{"compound": "Sc_Al–Sc_Al complex at the 180° (21-30) DW in wurtzite-phase AlN", "system": "IDB* inversion domain boundary, kinks every 2½ unit cells, wall step by motion of these kinks, defect charge 0, positions (0.333, 0.667, 0) and (-0.667, 0.667, 0) in units of the nonpolar parent's lattice vectors, 1 defect per 82 Å² of wall", "method": "LDA on r²SCAN+rVV10 geometries", "remark": "not checked against measurements", "defect-to-DW binding energy (positive means attraction) [eV]": 0.106, "absolute energy difference between the two domains [eV]": 0.001}